DFT results

Q: What does r2SCAN+rVV10 give for the reaction O-Hf(NMe2)3* + H2O → O-Hf(NMe2)2(OH)* + HNMe2 (co-reactant's ligand exchange; following O-H* + Hf(NMe2)4 → O-Hf(NMe2)3* + HNMe2; the grafted Hf is bonded to one O and one OH of the surface) on amorphous HfO2 with 6.7 OH per nm² (1.19 nm² cell) (remark: one patch of a glass that a learned potential made)?
A: The qB(reacting Hf, TS) is 2.52 e, the qB(reacting N, TS) is -1.24 e, the qB(reacting O, TS) is -1.22 e and the qB(reacting H, TS) is 0.56 e.